Computed values

LAK on r2SCAN geometries predicts that an O atom (of a hydroxyl; neighbours In at 2.22 Å (which has 5 O), Ga at 2.22 Å (6 O), In at 2.43 Å (6 O); H at 0.971 Å; 0.97 Å from the defect) at interstitial H (charge +1; as a hydroxyl; nearest metals In at 2.6 Å, Ga at 2.6 Å, In at 2.7 Å, In at 2.8 Å and In at 3.5 Å) in In-Ga-O in the amorphous phase (In:Ga at. ratio 2:1) (remark: such values missed their lab check; a learned potential made the glass) has a C_Q (e²qQ/h) of ¹⁷O of -6.60 MHz and an asymmetry ηQ of the quadrupole coupling tensor of 0.44.

r²SCAN gives an O atom (bonded to 3 In and 1 Ga at 2.10 to 2.18 Å) in amorphous InGaZnO_x (In/Ga/Zn molar ratio 3/2/1) (sample 3, generated by quenching, no defect introduced) (remark: such values missed their lab check; a learned potential made the glass) a C_Q (e²qQ/h) of ¹⁷O of 1.83 MHz and an asymmetry ηQ of the quadrupole coupling tensor of 0.16.